[DFT (PBE)] YbOBr in P4/nmm: mass density = 6.60 g/cm³, ΔE vs. competing phases = 9 meV per atom, cohesive energy (E_coh) = 4.45 eV per atom, DOS at the Fermi level = 1.57 per eV per atom; vs expt.: density 7.504 g/cm³